Li$_5$ON in #166 by the RPA on the volume (on PBEsol's orbitals) => RPA equilibrium volume 8.43 Å³ per atom
C$_2$N$_2$S$_2$ in #5 by HSE06 hybrid DFT => calculated E$_g$ 2.9 eV
LaBi3O6 in P31c by DFT (PBE) => density ρ 8.68 g/cm3, formation energy with respect to competing phases 117 meV atom⁻¹, cohesive energy per atom 4.70 eV per atom
CuLi$_2$P in #194 by HSEsol => calculated E$_g$ 0.0 eV